Within r2SCAN+rVV10, the reaction O-SiH(NMe2)2* + H2O + H2O → O-SiH(NMe2)(OH)* + HNMe2 + H2O (co-reactant's ligand exchange; following O-H* + SiH(NMe2)3 → O-SiH(NMe2)2* + HNMe2; the grafted Si is bonded to one O of the surface) on OH-terminated α-cristobalite SiO2(101), 4.9 single SiOH/nm² (A = 1.63 nm² per surface cell) is found to have a Bader charge of the reacting Si atom at the transition state of 3.11 e and a Bader charge of the reacting N atom at the transition state of -1.37 e.